Calculated properties

At the LDA level, rhenium on the zinc site in stannite-type ZnCu₂GeS₄ (1 out of 5) (remark: doubtful) shows a total spin moment per cell of 0.000 Bohr magnetons and a maximum local spin moment of 0.000 Bohr magnetons. At the optPBE-vdW level, antimony on the tellurium site (site 1 of 2) in Ga₂Ag₂STe₃ (C2) (1 out of 12) shows a total spin moment per cell of 0.996 Bohr magnetons and a maximum local spin moment of 0.193 Bohr magnetons. At the BEEF-vdW level, tellurium on the astatine site in YLiFr₂At₆ (I4/mmm) (1 out of 18) shows a total spin moment per cell of 1 Bohr magnetons and a maximum local spin moment of 0.366 Bohr magnetons. According to LDA, tin on the antimony site in RaSb₂O₆ (P3̄1m) (1 out of 12) has a total spin moment per cell of 1.003 Bohr magnetons and a maximum local spin moment of 0.087 Bohr magnetons. According to r2SCAN, oxygen on the fluorine site (next to 2 Ni and 1 Zn) in ZnNi₂SrF₈ (Cmmm) (1 out of 32) has a total spin moment per cell of 17 Bohr magnetons and a maximum local spin moment of 1.844 Bohr magnetons. According to vdW-DF-cx, antimony on the zinc site (next to 2 Br and 2 Cl) in Zn₂Cl₃Br (Pmm2) (1 out of 8) has a total spin moment per cell of 1 Bohr magnetons and a maximum local spin moment of 0.727 Bohr magnetons. According to PBEsol+D3, neutral copper at an interstitial site in In₂Zn₃Se₆ (P3m1) (periodic cell with 33 atoms) (remark: doubtful) has a total spin moment per cell of 0.000 Bohr magnetons and a maximum local spin moment of 0.000 Bohr magnetons. According to PBEsol, manganese on the iron site in PtFeZr₂Sb₂ (I4̄2d) (1 out of 4) has a total spin moment per cell of 1 Bohr magnetons and a maximum local spin moment of 0.754 Bohr magnetons.